DFT results

crystal  space group  theory  elastic modulus C44 [GPa]  Poisson's ratio (Voigt–Reuss–Hill average)  polycrystalline longitudinal elastic wave velocity v_l [km/s]  polycrystalline transverse sound velocity [km/s]  elastic Debye temperature θ_D [K]
NiCo2Pd  P3m1  PET-OMat-S (machine-learned potential)  64.76  0.308  5.493  2.894  419.3
TaMoN2  P-3m1  MACE-MPA-0 (machine-learned potential)  154.6  0.305  7.172  3.801  577.5
Hf3Pd2Al3  P-62m  PET-MAD-S 1.6 (machine-learned potential)  89.18  0.288  4.694  2.560  323.4
MoNi₃Ag₄  R3m  EAM (force field)  34.59  0.358  4.252  2.000  270.0